DFT results

triclinic Mo3Ta2S5Se5 (#1), substitutional Bi on the Mo site (next to 4 S and 2 Se), substituted fraction x = 1/6 by DFT-HSE06 → electronic density of states near the Fermi level (within about 0.4 eV) 0.293 states/eV per atom
orthorhombic copper germanium sulphide (#44), substitutional Ag on the Ge site, substituted fraction x = 1/5 by HSE12s → electronic density of states near the Fermi level (within about 0.4 eV) 0.253 states/eV per atom
WRuCu2Al6 (Amm2) by DFT-r2SCAN → electronic density of states near the Fermi level (within about 0.4 eV) 0.441 states/eV per atom
triclinic MoV2Se6 (#2), substitutional W on the Mo site, substituted fraction x = 1/4 by HSE06+D3(BJ) → electronic density of states near the Fermi level (within about 0.4 eV) 0.211 states/eV per atom
tetragonal AuMoV2 (#123), neutral vanadium on the Mo site, supercell size: 32 atoms by DFT-HSE06 → electronic density of states near the Fermi level (within about 0.4 eV) 0.812 states/eV per atom
Sn2GeSi (Ama2) by r2SCAN+SOC → electronic density of states near the Fermi level (within about 0.4 eV) 0.101 states/eV per atom
triclinic Pd8MgCa3 (#1), neutral vacant Ca site (next to 4 Ca and 12 Pd), supercell size: 36 atoms by DFT-HSE06 → electronic density of states near the Fermi level (within about 0.4 eV) 0.391 states/eV per atom
tetragonal Fe6GeSi (#123), neutral Fe on the Ge site, supercell size: 32 atoms by DFT-PBEsol → electronic density of states near the Fermi level (within about 0.4 eV) 0.936 states/eV per atom, spin polarisation in the vicinity of the Fermi level -32.57 %, total spin moment per cell 53.63 Bohr magnetons, maximum spin magnetic moment on a single atom 2.438 Bohr magnetons
cubic nickel digermanide (#225) by DFT (LDA) → electronic density of states near the Fermi level (within about 0.4 eV) 0.385 states/eV per atom
tetragonal Nb4BaO6 (#123) by r2SCAN+rVV10 → electronic density of states near the Fermi level (within about 0.4 eV) 0.231 states/eV per atom
Sr6NbO8 (Fm-3m) by AM05 → electronic density of states near the Fermi level (within about 0.4 eV) 0.399 states/eV per atom
Mn5Ni (P-62m), Al substituting for Ni, 16.7% Al by r2SCAN+rVV10 → electronic density of states near the Fermi level (within about 0.4 eV) 1.155 states/eV per atom